| Formula | Space group | Case | Method | Remark | top zone-centre optical mode [cm^-1] |
|---|---|---|---|---|---|
| PdIn2 | R-3m | - | HSE | without LO-TO splitting | 155 |
| Co5Ti | Cmmm | - | r²SCAN | doubtful; without LO-TO splitting | 293 |
| Cs3TlF4 | R3m | -1% biaxial strain in the (0001) plane | GGA-PBEsol | without LO-TO splitting | 205 |
| GeSc2STe3 | R3m | - | r2SCAN+rVV10 | without LO-TO splitting | 288 |
| CuNaS | F-43m | - | PET-MAD-S 1.6+D3(BJ) (machine-learned potential) | without LO-TO splitting | 309 |
| CrSn4 | Im-3m | - | r²SCAN | without LO-TO splitting | 238 |
| Al3CuNbTa | R3m | - | PET-OMAD-S (machine-learned potential) | without LO-TO splitting | 529 |
| B6Nb2Sc | P6/mmm | - | HSEsol | without LO-TO splitting | 857 |